According to DFT-LDA, YScTa2Ir4P4 in Pm (remark: doubtful: it includes the strain energy of another functional's geometry) has a formation energy of -0.8 eV per atom.
According to HSE06 hybrid DFT, the (10-10) surface of Ca2YGa6 in P6/mmm (6.3 Å film) has a work function of 3.9 eV.
According to r2SCAN+D3(BJ)-ATM, PdAuCuSn4 in P2/m has a density of states within about 0.4 eV of the Fermi level of 0.362 states/eV per atom.
In the lab, bulk CdSe (P63mc) shows a band gap of 1.7 eV (bulk). According to N12, a (001)-oriented surface of CdSe in P4_2/mnm, no. 136 (4.3 Å thick film) has a calculated band gap of 2.4 eV.